At the LDA level, C3H9ClSn [P2_1/m, No. 11] (at 2 GPa) (remark: doubtful) shows an orientationally averaged effective hole mass (harmonic average) of 2.293 m_0.
At the AK13 level, C22H12N2O2S [P-1, No. 2] (at 0.5 GPa) (remark: doubtful) shows an orientationally averaged effective hole mass (harmonic average) of 8.570 m_0.
According to GLLB-SC, YHCl2 [P6_3/mmc, No. 194] (ε_[1-100] = +1%, uniaxial) has an orientationally averaged effective hole mass (harmonic average) of 3.304 m_0.
According to AM05, Sc2GeO5 [C2/c, No. 15] (ε_[010] = -1%, uniaxial) (remark: doubtful) has an orientationally averaged effective hole mass (harmonic average) of 2.827 m_0.